Computed values

MACE-MPA-0 (machine-learned potential) gives GeSn$_2$C$_3$ [No. 156] an E$_f$ of 0.7 eV per atom.
DFT (PBEsol) predicts that In$_2$GaAl$_2$P$_5$ [No. 119] has an E$_f$ of -0.4 eV per atom.
PET-OMAD-S (machine-learned potential) gives LiAgSc2Te4 [I-4] an E$_f$ of -0.8 eV per atom.
N12 predicts that Sr$_2$Sb$_2$O$_5$ [No. 12] has an E$_f$ of -1.9 eV per atom.
DFT (PBEsol) gives ordered Hg$_{0.6}$Zn$_{0.4}$Te [No. 44] an E$_f$ of -0.2 eV per atom.
hybrid DFT (HSE06) predicts that SrMg$_5$ [No. 191] (remark: doubtful: it includes the strain energy of another functional's geometry) has an E$_f$ of 0.0 eV per atom.
hybrid DFT (HSE06) predicts that Sn$_3$C [No. 44] has an E$_f$ of 0.6 eV per atom.
hybrid DFT (HSE06) gives Ni$_2$HfGe$_2$ [No. 139] an E$_f$ of -0.5 eV per atom.